La/F co-substituted polar orthorhombic HfO$_2$, La at 6.25% of the cation sublattice and F at 3.12% of the anion sublattice, zero stress, one Hf$_{30}$La$_2$O$_{62}$F$_2$ SQS supercell, coherent switching, oxygen moving across the cation planes, Pbcm pathway / DFT-LDA (remark: not checked against measurements) / switching barrier: 164.7 meV per formula unit / energy of the reversed state relative to the start, with the dopants left in place: 6.5 meV per formula unit / spontaneous polarization (half the charge switched along c): 67.2 μC/cm²
gaseous W(CO)5 / PBE0-D3(BJ) / dipole moment: 2.82 D / HOMO energy: -6.98 eV / theoretical HOMO-LUMO gap: 3.47 eV / zero-point energy: 109.6 kJ/mol / standard entropy at 298 K: 443 J/(mol K) / harmonic wavenumber of the strongest infrared band: 2072 cm-1